Simulation summary

Q: What does OFR2 give for RhIr2Cr in I4/mmm, tetragonal (remark: doubtful: it includes the strain energy of another functional's geometry)?
A: The ΔHf is -0.14 eV/atom.

Q: What does MS0 give for HfTiSe4 in Pc (remark: doubtful: it includes the strain energy of another functional's geometry)?
A: The ΔHf is -1.07 eV/atom.

Q: What does GGA-PBEsol give for Al3Ni3Fe2 in Amm2, orthorhombic?
A: The ΔHf is -0.45 eV/atom.

Task: estimate the r2SCAN meta-GGA result for Pd6Ca2Sb3 in P-62m, hexagonal.
Answer: ΔHf -0.68 eV/atom

Q: What does SevenNet-0 (machine-learned potential) give for Sn2Al3RhLa3 in P-62m, hexagonal?
A: The ΔHf is -0.76 eV/atom.

Task: estimate the GGA-PBEsol result for ZnCoY2 in P4/mmm, tetragonal.
Answer: ΔHf -0.24 eV/atom

Task: estimate the MS0 result for Au4PdY in R3m, rhombohedral (remark: doubtful: it includes the strain energy of another functional's geometry).
Answer: ΔHf -0.62 eV/atom

Q: What does GGA-PBEsol give for Sr2Cu3O5 in Immm?
A: The ΔHf is -1.53 eV/atom.